DFT results

tetragonal ordered Ga₀.₇₅Al₀.₂₅P [P-4m2], under biaxial strain of +0.75% in the (001) plane by DFT-r2SCAN => strain normal to the (001) plane -0.666 %
tetragonal SrRuP [P4/nmm], under biaxial strain of -2.4% in the (001) plane by DFT-r2SCAN => strain normal to the (001) plane 1.878 %